At the DFT (r2SCAN) level, a Mo_Ta center in WTa2N3 (P31m, #157) (1 in 12) shows a cell parameter a of 5.196 Å, a unit-cell parameter c of 2.892 Å, an average nearest-neighbor distance at the 6-coordinate dopant site of 2.170 Å and a ΔV/V (per-atom volumes) of 0.068 %.
At the DFT (r2SCAN) level, CuNiWTi (P4mm, #99) shows a cell parameter a of 2.671 Å and a unit-cell parameter c of 7.554 Å.
At the DFT (r2SCAN) level, Zn2CdMgO4 (Cmmm, #65) shows a cell parameter a of 6.215 Å, a unit-cell edge length b of 8.736 Å and a unit-cell parameter c of 3.081 Å.
At the DFT (r2SCAN) level, Mo3WN2 (P-4m2, #115) shows a cell parameter a of 4.226 Å and a unit-cell parameter c of 8.086 Å.
According to DFT (r2SCAN), Ag5MgCa4 (P4/mmm, #123) has a cell parameter a of 3.615 Å and a unit-cell parameter c of 18.09 Å.
At the DFT (r2SCAN) level, a P_Te center (site 1 of 6) in Hg2Cd3MgTe6 (P1, #1) (1 in 12) shows a cell parameter a of 4.588 Å, a unit-cell edge length b of 7.924 Å, a unit-cell parameter c of 12.11 Å, an average nearest-neighbor distance at the 4-coordinate dopant site of 2.507 Å and a ΔV/V (per-atom volumes) of -2.997 %.
At the DFT (r2SCAN) level, InIr4La2As3 (P-4m2, #115) shows a cell parameter a of 4.190 Å and a unit-cell parameter c of 10.99 Å.
At the DFT (r2SCAN) level, a substitutional vanadium impurity at the molybdenum site in Mo2CSi (P-6m2, #187) (1 in 18) shows a cell parameter a of 2.969 Å, a unit-cell parameter c of 6.507 Å, an average nearest-neighbor distance at the 3-coordinate dopant site of 2.134 Å and a ΔV/V (per-atom volumes) of -0.508 %.